DFT results

| formula | space group | system | method | remark | surface energy per unit area [J/m^2] |
|---|---|---|---|---|---|
| MgZrAs2 | I4_1/amd, #141 | (001) face | DFT-r2SCAN | - | 0.6 |
| Ta3Au | R-3m, #166 | (02-21) face | DFT-r2SCAN | - | 2.2 |
| La2Si2O7 | C2/m, #12 | (31-1) face | DFT-r2SCAN | - | 0.9 |
| Rb2TeCl4 | I4/mmm, #139 | (101) face | r²SCAN+rVV10 | - | 0.1 |
| PdSn4Te4 | P-43m, #215 | (310) face | r²SCAN+rVV10 | - | 0.3 |
| Sc5Te4Se4 | C2/m, #12 | (201) face | r²SCAN+rVV10 | - | 0.6 |
| ScMo3N6 | P6_322, #182 | (11-23) face | DFT-r2SCAN | - | 1.1 |
| SrLa5W2O12Cl5 | P-1, #2 | (010) face | r²SCAN+rVV10 | - | 0.6 |
| NaBa3CaB3N6 | R-3m, #166 | (21-31) face | DFT-r2SCAN | may be polar | 1.1 |
| Th2Ni11Zn6 | R-3m, #166 | (12-32) face, ISPIN = 1 | DFT-r2SCAN | - | 1.7 |
| LiMgCuAl | F-43m | (111) surface | DFT-PBEsol | - | 1.1 |
| KNb2O5 | Pnma, #62 | (001) face | DFT-r2SCAN | - | 0.3 |
| Fe2GaB2 | Cmcm | (010) surface | DFT-r2SCAN | - | 0.9 |
| La3TaSe3S4 | P6_3, #173 | (13-40) face | DFT-r2SCAN | - | 0.6 |
| TcGe | P213 | (110) surface | DFT-r2SCAN | - | 1.9 |
| ordered TiGe0.5Si1.5 | Pmmn, #59 | (113) face | DFT-r2SCAN | - | 1.5 |
| K3SbS3 | P2_13, #198 | (100) face | r²SCAN+rVV10 | - | 0.3 |
| Pd7Te3 | C2/m, #12 | (001) face | DFT-r2SCAN | - | 0.6 |
| SrHf2ZrN4 | P2/m | (001) surface | DFT-r2SCAN | - | 1.4 |
| Cr2P4O13 | P2_1/c, #14 | (100) face | r²SCAN+U | - | 0.9 |
| Ho3Ga5 | Cmcm, #63 | (111) face | DFT-r2SCAN | - | 1.2 |
| Fe5ZnB2 | I4/mcm, #140 | (001) face | DFT-r2SCAN | - | 2.0 |
| Tl8Ge5O14 | R-3c, #167 | (10-14) face | DFT-r2SCAN | - | 0.3 |
| SiTe4O4F20 | I-4, #82 | (130) face | r²SCAN+rVV10 | - | 0.1 |
| Nb6PdAu | Pm-3 | (210) surface | DFT-r2SCAN | - | 2.4 |
| LiScRuTe | F-43m, #216 | (331) face | DFT-r2SCAN | may be polar | 1.0 |
| Sr2Th3Sn3C | P6_3/mcm, #193 | (0001) face, alternative slab cut | DFT-r2SCAN | - | 0.9 |
| ordered W0.5Mo0.5Se0.5S1.5 | Pnma, #62 | (001) face | DFT-r2SCAN | - | 0.0 |
| TiPd5In4 | Cmmm, #65 | (010) face | DFT-r2SCAN | - | 0.8 |
| TiV4MnRu2 | P4/mmm | (103) surface | DFT-r2SCAN | - | 2.8 |
| Fe2CoGe | F-43m, #216 | (331) face | DFT-r2SCAN | - | 2.0 |
| TaW3B4 | Pm, #6 | (210) face | DFT-r2SCAN | - | 2.5 |